Crystal & Symmetry & Case & Theory & Remark & Result \\
\hline
monoclinic Se6TeTi2 & No. 12 & two-dimensional structure, 1 layer thick & rVV10 & - & energy of cleavage 0.38 J m-2 \\
Co5Pt2 & C2/m & (001) surface, 11.4 Å film & r²SCAN & - & magnetic moment 1.50 μ_B/atom \\
trigonal CdI2 & No. 164 & two-dimensional structure, 1 layer thick & rVV10 & - & energy of cleavage 0.27 J m-2 \\
tetragonal AlAu2Cu2Ga3Ta16 & No. 97 & - & GGA-PBEsol & - & ΔHf -0.09 eV per atom \\
orthorhombic CuNiSn2 & No. 51 & Li-for-Ni substitution, 1/8 substitution & GGA-PBEsol & - & substitutional energy 0.13 eV \\
monoclinic MoSe4Sn & No. 8 & neutral vacant Mo site, 36-atom supercell & HSE12s & - & DOS within ~0.4 eV of EF 0.211 states/eV per atom \\
(110) tetragonal HfMoSi4 surface & No. 123 & 9.1-Å-thick slab & HSE & - & electron work function 4.20 eV \\
Pt2CuAl3 & P-4m2 & Pb substituting for Pt, 1 in 8 & r²SCAN & - & c 6.010 Å; mean dopant-site bond length (CN = 8) 2.867 Å; relative variation of the volume per atom 4.083 % \\
Nb2IrSi2 & C2/m & Al substituting for Si (next to 1 Ir, 7 Nb and 1 Si), 1 in 12 & vdW-DF-C09 & doubtful: it includes the strain energy of another functional's geometry & substitutional energy 0.82 eV \\
orthorhombic GaPd2Y & No. 62 & - & r²SCAN & - & DOS within ~0.4 eV of EF 0.483 states/eV per atom \\
monoclinic S3TeZr5 & No. 8 & - & GGA-PBEsol & - & volume per atom 20.8 Å³ per atom \\
YScTi2V2Ir4 & C222 & - & MACE-MPA-0 (machine-learned potential) & doubtful: it relaxed to a cell whose proportions differ from the given one's by over 8% & isotropic shear modulus μ (Hill approximation) 37.57 GPa; E_VRH 103.5 GPa; Γ-point frequency of the computational cell's topmost phonon branch 291.9 1/cm; ΔH_mix relative to YTiVIr2 (I-4m2) and ScTiVIr2 (I-4m2) 0.271 meV atom⁻¹; νH 0.378; speed of sound (longitudinal, polycrystalline) 4.378 km s⁻¹ \\
AuBaGe & - & thin film exposing the (11-20) face, ~9 Å thick, indexed on the ordered crystal's axes, outermost Ba replaced by Sr & GGA-PBEsol & - & electron work function 3.57 eV \\
NiBiO4 & I41md & - & MACE-MPA-0 (machine-learned potential) & - & volume per atom 12.4 Å³ per atom \\
YZrHCl & R3m & - & GGA-PBEsol & - & DOS within ~0.4 eV of EF 0.887 states/eV per atom \\
UHg2 & P6/mmm & - & DFT-LDA & - & magnetic moment 1.04 μ_B/atom \\
orthorhombic AuLaPt3 & No. 44 & - & r²SCAN & - & ΔHf -0.58 eV per atom \\
CsAgF3 & I4/mcm & - & GGA-PBEsol & - & DOS within ~0.4 eV of EF 0.254 states/eV per atom \\
monoclinic Mo6Nb3W & No. 11 & - & GGA-PBEsol & - & DOS within ~0.4 eV of EF 0.523 states/eV per atom \\
tetragonal NiPtS2 & No. 98 & - & PET-OMat-S (machine-learned potential) & - & volume per atom 17.4 Å³ per atom \\
Sr5BiAs2 & Fmmm & Sb substituting for As, 1 in 8 & r²SCAN & - & DOS within ~0.4 eV of EF 0.291 states/eV per atom \\
monoclinic P2W & - & neutral interstitial Cu, 36-atom supercell, P-rich conditions & r²SCAN & - & ΔEf 2.28 eV \\
monoclinic C4Fe2LuMn2Sc & No. 5 & - & GGA-PBEsol & - & ΔHf -0.41 eV per atom \\
V5O12 & P1 & - & HSEsol & - & calculated electronic gap between occupied and empty levels 1.919 eV; maximum local spin moment 0.954 μ_B \\